Calculated properties

[LAK on r2SCAN geometries] a-InGaZnO4 obtained at a quenching rate of 3 K ps⁻¹, Ga atom (bonded to 4 O; 2.51 Å from the defect) at interstitial H (charge -1; as a hydroxyl; nearest metals Ga at 2.3 Å, Ga at 2.5 Å, In at 2.7 Å, In at 2.9 Å and Ga at 2.9 Å) (remark: such values missed their lab check; a learned potential made the glass; it may ionize in a larger cell; metals trap two of the electrons, and in HSE06 such forms are almost never as stable as charge +1; includes a lasting rearrangement of the glass): C_Q(⁷¹Ga) = -16.8 MHz